DFT results

[ωB97M-V//ωB97X-D3(BJ)] gas-phase dissociative electron attachment e⁻ + Ru(tBu-dad) → Ru⁻ + tBu-dad, tBu-dad: 1,4-di-tert-butyl-1,4-diazabutadiene (remark: not checked against measurements; a ground state's spin is unsure; an atom's spin-orbit lowering may be too small): thermochemical threshold energy at 0 K = 1.36 eV
[PBE0-D3(BJ)//ωB97X-D3(BJ)] the gas-phase ion-pair formation e⁻ + IrCp(CO)2 → Ir(CO)2⁻ + Cp⁺ + e⁻ (remark: not checked against measurements): thermochemical threshold energy at 0 K = 10.33 eV
[r2SCAN-D4//ωB97X-D3(BJ)] Br⁻ + SiFClI⁺ ion-pair channel of gas-phase SiFClBrI under electron impact (remark: not checked against measurements): thermochemical threshold energy at 0 K = 8.43 eV
[B2GP-PLYP-D3(BJ)//ωB97X-D3(BJ)] InF⁺ + O + 2e⁻ channel in electron ionization of gaseous InOF (remark: not checked against measurements): thermochemical threshold energy at 0 K = 12.04 eV